formula, symmetry, case, functional, calculated smallest valence-to-conduction band gap at the same k-point [eV], experimental value
wurtzite magnesium oxide, "P63mc, hexagonal", -, GW (G0W0@PBE), 5.655, "MgO (Fm-3m): band gap = 7.7 eV (direct, optical)"
HfZrN2F2, P-4m2, +1% uniaxial strain along [110], GW (G0W0@PBE), 4.961, -